Simulation summary

vanadium monoxide (VO) [Pmmn] by r2SCAN, Reuss's bound at 300 K => Reuss bulk modulus K_R at 300 K (r2SCAN) 177.6 GPa
Ba2ReO5 [Pnma] by r2SCAN meta-GGA => computed minimum vertical gap between the valence and conduction bands 0.20 eV
Sc6O5 [C2/m] by r2SCAN meta-GGA => calculated density 4.37 g cm⁻³, formation energy ΔE_cp relative to the most competing phases 72 meV/atom, E_coh per atom 6.34 eV per atom, DOS at E_F 0.47 per eV per atom
Bi4Te2S [R-3m] by Meep, on r2SCAN+D4 => 193 nm extinction ratio as a wire-grid polarizer 2.5 dB, WGP transmittance at 193 nm 15 %
Sm2MgTiO6 [P2_1/c] by r2SCAN+U, of the electrons alone, at long wavelengths => linear birefringence 0.049, index of refraction 2.133
Cu3MgFe2O8 [R-3m] by r2SCAN+U => maximum on-site magnetic moment 3.71 μB, spontaneous magnetization 0.41 T, abs((N_↑ − N_↓)/(N_↑ + N_↓)) at E_F 100 %, E(lowest non-FM order) − E(FM) -180 meV per magnetic atom
Tl3AgTe2 [P2_1/c] by perturbation theory (r2SCAN) => ε_∞ (AMSET input) 15.6
ScZr3N [Pm-3m] by r2SCAN meta-GGA => E_form -0.77 eV per atom
Ba3SbBO3 [P6_3/mmc] by r2SCAN+rVV10 => maximum directional lattice thermal conductivity at 300 K from the Boltzmann transport equation with r2SCAN 2.17 W/m·K
Sr2Ca2As2O [I4/mmm] by r2SCAN meta-GGA => E_form -1.98 eV per atom
Ag2CuAsTe4 [I-4] by r2SCAN+rVV10 => net spin moment 0.00 μB/atom
Fe9Ti7O24 [P1] by HSE06, on the structure from r2SCAN+U+rVV10, of the electrons alone, at long wavelengths => linear birefringence 0.254, index of refraction 2.414